Within PBE0, TiZrSrBaO6 [I-4] (remark: doubtful: it includes the strain energy of another functional's geometry) is found to have a BaSrZr2O6–BaSrTi2O6 mixing energy (I-42m endmembers as reference) of 3.557 meV/atom.